LuTaO4 (space group P21) by PBE -> elastic Debye temperature 430.0 K